First-principles data

- rhombohedral As2Sb2S3Te3 [R-3m]: TM (remark: doubtful: it includes the strain energy of another functional's geometry) heat of formation -0.04 eV/atom
- tetragonal BaZnGa2Si [I-4m2]: optB88-vdW (remark: doubtful: it includes the strain energy of another functional's geometry) heat of formation -0.32 eV/atom